{"compound": "RhCp(CO)2 adsorbed on Rh(211) precovered with 7.9 NH per nm²", "system": "in-plane cell area 1.78 nm²", "method": "optB88-vdW//rev-vdW-DF2", "remark": "the same calculation in rev-vdW-DF2 missed its lab check on clean surfaces; an adsorbate's ring lies on the surface, and has nearly left its metal", "energy of adsorption (negative = exothermic) [eV]": -2.85}